With PBE, we obtain for Zn2CdGa2GeO8 [Cm, #8] a mean Cd–neighbor distance (4 nearest neighbors) of 2.179 Å and a mean Zn–neighbor distance (4 nearest neighbors) of 2.062 Å. With PBEsol, we obtain for Mg3CdHgSSe4 [Pm, #6] a mean Cd–neighbor distance (4 nearest neighbors) of 2.611 Å and a mean Mg–neighbor distance (4 nearest neighbors) of 2.549 Å. With PBEsol, we obtain for ZnCd2Sn3O6 [Cm, #8] a mean Cd–neighbor distance (4 nearest neighbors) of 2.282 Å and a mean Zn–neighbor distance (4 nearest neighbors) of 2.092 Å. Calculations on RbH2CdOI3 [Cc] with PBEsol yield a mean Cd–neighbor distance (4 nearest neighbors) of 2.785 Å. With PBEsol, we obtain for Zn2CdS3 [Cmc21] a mean Cd–neighbor distance (4 nearest neighbors) of 2.524 Å. Calculations on ZnCd5W2N8 [P1, #1] with r²SCAN yield a mean Cd–neighbor distance (4 nearest neighbors) of 2.264 Å. Calculations on ZnCd3S3Se [Amm2] with PBE yield a mean Cd–neighbor distance (4 nearest neighbors) of 2.578 Å.